Simulation summary

compound	space group	method	remark	theoretical blueshift of the absorption onset from the bandgap [eV]	lowest photon energy with direct absorption coefficient α_dir ≥ 10 μm⁻¹ [eV]	α_direct at λ = 589 nm [per μm]	ideal solar cell efficiency η (thickness L = 0.5 μm, direct absorption) [%]
Ge2TeS2	Cc, #9	r²SCAN+rVV10 shifted to the HSE06 gap	-	0.37	2.49	0.00	13.8
GaSiTe3	P-31m, #162	r²SCAN+rVV10 shifted to the HSE06 gap	-	0.54	1.52	22	14.0
CuGaZrSe3	Cmcm	r²SCAN shifted to the HSE06 gap	-	0.11	2.03	11	27.5
Li2NpSnBr8	P-1, #2	r²SCAN+rVV10 shifted to the HSE06 gap	-	0.13	4.16	3.4	18.2
α-tellurium monoiodide	-	r²SCAN+rVV10 shifted to the HSE06 gap	-	0.43	2.12	9.7	19.8
LiTlHgTe2	C2/m	r²SCAN+rVV10 shifted to the HSE06 gap	-	0.16	1.79	21	27.8
CaSb2S4	C2	r²SCAN+rVV10 shifted to the HSE06 gap	-	0.53	3.09	0.00	9.9
Tl2BeSiTe4	I-42m, #121	r²SCAN+rVV10 shifted to the HSE06 gap	-	0.49	2.03	12	16.7
Li2TlPdBr6	P-1, #2	r²SCAN+rVV10 shifted to the HSE06 gap	-	0.16	1.53	8.1	26.0
Cs2LaNdSe4	P2/m, #10	r²SCAN+rVV10 shifted to the HSE06 gap	4f levels left out	0.35	3.25	0.00	3.7
ZnMoF6	R-3	r²SCAN+U shifted to the HSE06 gap	-	2.25	5.48	0.00	2.5
copper(I) phosphate	P-3m1, #164	r²SCAN shifted to the HSE06 gap	-	0.53	2.92	0.00	9.5